r²SCAN run on Zn4Cu3Ti in P4/mmm finished: density of electronic states g(E) within roughly 0.4 eV on either side of the Fermi level = 0.468 states/eV per atom
r2SCAN+SOC run on Pt4Rh7Ru in P-3m1, substitutional gold impurity at the rhodium site (site 4 of 4), 3.57% Au-doped finished: density of electronic states g(E) within roughly 0.4 eV on either side of the Fermi level = 1.368 states/eV per atom
LDA run on Sn4AuPd2 in C2/m finished: density of electronic states g(E) within roughly 0.4 eV on either side of the Fermi level = 0.366 states/eV per atom
PBEsol run on Zn2AuBaGe in I4mm, neutral zinc antisite on the germanium site, calculated in a cell of 25 atoms finished: density of electronic states g(E) within roughly 0.4 eV on either side of the Fermi level = 0.407 states/eV per atom
AM05 run on AlIn2La6 in P31m, neutral aluminum antisite on the indium site, calculated in a cell of 27 atoms finished: density of electronic states g(E) within roughly 0.4 eV on either side of the Fermi level = 1.287 states/eV per atom
HSE06 run on Ga2Ag3Sr in P6/mmm, substitutional tin impurity at the gallium site, 1 in every 12 substituted finished: density of electronic states g(E) within roughly 0.4 eV on either side of the Fermi level = 0.390 states/eV per atom
r2SCAN+SOC run on GaZn2CuY4 in R-3m, substitutional mercury impurity at the zinc site, 1 in every 8 substituted finished: density of electronic states g(E) within roughly 0.4 eV on either side of the Fermi level = 0.721 states/eV per atom
HSE06 run on Pd3Sb2S2 in I213, neutral vacancy on the sulfur sublattice, calculated in a cell of 28 atoms (remark: doubtful: the cells may differ in a second way, such as a distortion that only some of them made, so their differences needn't come from the stated change) finished: density of electronic states g(E) within roughly 0.4 eV on either side of the Fermi level = 0.255 states/eV per atom